Formula; Space group; Case; Functional; Remark; Result
YSc4InN6; No. 164; neutral vacant Sc site (Va_Sc) (site 2 of 2), simulation box of 36 atoms; r2SCAN meta-GGA; doubtful: the moment doesn't fit the electron count, so bands are partly filled on this k-mesh; "total spin magnetic moment of the cell 2.043 μ_B; maximum atom-resolved spin moment 0.348 μ_B"
AuSnBi2(100); No. 59; 5.9-Å-thick slab; HSE06 hybrid DFT; doubtful; near-Fermi-level density of states (DOS, window half-width ≈ 0.2 eV) 0.417 states/eV per atom
Y2VAsO8; No. 119; -; EV93; doubtful; directionally averaged hole effective mass (harmonic mean) 4.218 mₑ
δ′-Ti2N; No. 141; Ge at the Ti position (Ge_Ti), substituted fraction x = 1/20; DFT (PBEsol); -; ΔE_sub 3.55 eV